According to r2SCAN, Si₃Ge:B (P-4m2, [B] = 3.8×10²⁰ cm⁻³, 3.12% of Ge sites) (chemically ordered alloy, periodic neutral impurities, r2SCAN lattice of the undoped host, spin-orbit coupling neglected) (remark: the same calculation in HSE06 missed its lab check) has a rigid-band optical effective mass of the undoped host along the c axis at the same hole density of 0.322 m_e and an optical (conductivity) effective mass of holes normal to the c axis (undoped host, RBA, same carrier density) of 0.325 m_e. At the TASK on r²SCAN+rVV10 geometries level, 2H-WS2 (P63/mmc) with N on 2.08% of the S sites (7.7×10²⁰ cm⁻³) (bulk layered crystal, periodic array of neutral dopants, at the undoped r2SCAN+rVV10 lattice, no spin-orbit coupling) (remark: the same calculation in HSE06 missed its lab check) shows a rigid-band optical effective mass of the undoped host along the c axis at the same hole density of 0.923 m_e and an optical (conductivity) effective mass of holes normal to the c axis (undoped host, RBA, same carrier density) of 0.698 m_e. According to TASK on r²SCAN geometries, GaN (space group P63mc) with 2.08% O occupancy of the N sites (9.2×10²⁰ O atoms per cm³) (without spin-orbit coupling, periodic arrangement of neutral dopant atoms, undoped bulk r2SCAN cell dimensions) (remark: the same calculation in HSE06 missed its lab check) has a conductivity effective mass along c (pristine host, rigid-band model, same electron density) of 0.374 m_e and a rigid-band optical mass m*_opt perpendicular to c of the undoped crystal at matched electron density of 0.425 m_e. At the TASK on r²SCAN geometries level, InGaZnO4 (R3m) with Si on 11.1% of the Zn sites (1.4×10²¹ cm⁻³) (crystal with Ga and Zn in separate layers, periodic array of neutral dopants, at the undoped r2SCAN lattice, no spin-orbit coupling) (remark: the same calculation in HSE06 missed its lab check) shows a conductivity effective mass along c (pristine host, rigid-band model, same electron density) of 1.08 m_e and a rigid-band optical mass m*_opt perpendicular to c of the undoped crystal at matched electron density of 0.531 m_e. At the r2SCAN level, Hf-doped InGaZnO₄ (R3m, 11.1% of In sites substituted, 1.4×10²¹ cm⁻³) (non-SOC calculation, crystal with distinct Ga and Zn layers, ordered array of charge-neutral dopants, local symmetry Cs, undoped lattice constants from r2SCAN) (remark: the same calculation in HSE06 missed its lab check; another form is close in energy, and other methods may prefer it) shows a conductivity effective mass along c (pristine host, rigid-band model, same electron density) of 0.519 m_e and a rigid-band optical mass m*_opt perpendicular to c of the undoped crystal at matched electron density of 0.444 m_e. At the TASK on r²SCAN geometries level, GaN (space group P63mc) with 1.39% Be occupancy of the Ga sites (6.1×10²⁰ Be atoms per cm³) (without spin-orbit coupling, periodic arrangement of neutral dopant atoms, undoped bulk r2SCAN cell dimensions) (remark: the same calculation in HSE06 missed its lab check) shows a rigid-band optical effective mass of the undoped host along the c axis at the same hole density of 1.47 m_e and an optical (conductivity) effective mass of holes normal to the c axis (undoped host, RBA, same carrier density) of 1.41 m_e. According to r²SCAN on r²SCAN+rVV10 geometries, 2H-WS2 (P63/mmc) with Nb on 4.17% of the W sites (7.7×10²⁰ cm⁻³) (bulk layered crystal, periodic array of neutral dopants, at the undoped r2SCAN+rVV10 lattice, no spin-orbit coupling) (remark: the same calculation in HSE06 missed its lab check) has a rigid-band optical effective mass of the undoped host along the c axis at the same hole density of 0.957 m_e and an optical (conductivity) effective mass of holes normal to the c axis (undoped host, RBA, same carrier density) of 0.728 m_e. At the LAK on r²SCAN+rVV10 geometries level, 2H-MoSe₂ (space group P63/mmc) with Ta replacing 3.12% of the Mo atoms (5.0×10²⁰ cm⁻³) (neutral dopants periodically arranged in the layered bulk, cell fixed to the undoped r2SCAN+rVV10 one, spin-orbit interaction omitted) (remark: the same calculation in HSE06 missed its lab check) shows a rigid-band optical effective mass of the undoped host along the c axis at the same hole density of 1.34 m_e and an optical (conductivity) effective mass of holes normal to the c axis (undoped host, RBA, same carrier density) of 0.872 m_e. According to r²SCAN on r²SCAN+rVV10 geometries, 2H-MoS₂ (space group P63/mmc) with V replacing 2% of the Mo atoms (3.7×10²⁰ cm⁻³) (neutral dopants periodically arranged in the layered bulk, cell fixed to the undoped r2SCAN+rVV10 one, spin-orbit interaction omitted) (remark: the same calculation in HSE06 missed its lab check) has a rigid-band optical effective mass of the undoped host along the c axis at the same hole density of 0.913 m_e and an optical (conductivity) effective mass of holes normal to the c axis (undoped host, RBA, same carrier density) of 0.734 m_e. According to LAK on r²SCAN geometries, ZnO:In (P63mc, [In] = 2.6×10²¹ cm⁻³, 6.25% of Zn sites) (without spin-orbit coupling, periodic arrangement of neutral dopant atoms, undoped bulk r2SCAN cell dimensions) (remark: the same calculation in HSE06 missed its lab check) has a conductivity effective mass along c (pristine host, rigid-band model, same electron density) of 0.567 m_e and a rigid-band optical mass m*_opt perpendicular to c of the undoped crystal at matched electron density of 0.586 m_e. According to r2SCAN, As-doped 4H-SiC (P6₃mc, 0.781% of C sites substituted, 3.8×10²⁰ cm⁻³) (periodic supercell, dopant charge state q = 0, h site next to 4 Si, undoped r2SCAN cell parameters, site point group 3m, SOC not included) (remark: the same calculation in HSE06 missed its lab check; another form is close in energy, and other methods may prefer it) has a conductivity effective mass along c (pristine host, rigid-band model, same electron density) of 0.450 m_e and a rigid-band optical mass m*_opt perpendicular to c of the undoped crystal at matched electron density of 0.389 m_e. According to TASK on r²SCAN geometries, Si₃Ge:B (P-4m2, [B] = 1.9×10²⁰ cm⁻³, 1.56% of Ge sites) (chemically ordered alloy, periodic neutral impurities, r2SCAN lattice of the undoped host, spin-orbit coupling neglected) (remark: the same calculation in HSE06 missed its lab check) has a rigid-band optical effective mass of the undoped host along the c axis at the same hole density of 0.283 m_e and an optical (conductivity) effective mass of holes normal to the c axis (undoped host, RBA, same carrier density) of 0.288 m_e. At the HSE06 on r²SCAN geometries level, 4H-SiC (P63mc) with Sb on 6.25% of the Si sites (3.0×10²¹ cm⁻³) (periodic array of neutral dopants, site beside 4 C (quasi-cubic), at the undoped r2SCAN lattice, site symmetry 3m, no spin-orbit coupling) (remark: this method missed its lab check; another form is close in energy, and other methods may prefer it) shows a conductivity effective mass along c (pristine host, rigid-band model, same electron density) of 1.37 m_e and a rigid-band optical mass m*_opt perpendicular to c of the undoped crystal at matched electron density of 0.377 m_e. At the r²SCAN on r²SCAN+rVV10 geometries level, 2H-MoSe2 (P63/mmc) with Nb on 2% of the Mo sites (3.2×10²⁰ cm⁻³) (bulk layered crystal, periodic array of neutral dopants, at the undoped r2SCAN+rVV10 lattice, no spin-orbit coupling) (remark: the same calculation in HSE06 missed its lab check) shows a rigid-band optical effective mass of the undoped host along the c axis at the same hole density of 1.24 m_e and an optical (conductivity) effective mass of holes normal to the c axis (undoped host, RBA, same carrier density) of 0.864 m_e. At the HSE06 on r²SCAN+rVV10 geometries level, 2H-MoS2 (P63/mmc) with P on 6.25% of the S sites (2.3×10²¹ cm⁻³) (bulk layered crystal, periodic array of neutral dopants, at the undoped r2SCAN+rVV10 lattice, no spin-orbit coupling) (remark: this method missed its lab check) shows a rigid-band optical effective mass of the undoped host along the c axis at the same hole density of 1.16 m_e and an optical (conductivity) effective mass of holes normal to the c axis (undoped host, RBA, same carrier density) of 0.786 m_e.